Calculated properties

| Crystal | Space group | Method | Result |
|---|---|---|---|
| V2MoSi | Ama2, no. 40 | SevenNet-0 (machine-learned potential) | formation energy per atom -0.49 eV/atom |
| Co2AgCu2In | P-6m2, no. 187 | DFT (r2SCAN) | magnetic moment per atom 0.55 μB/atom |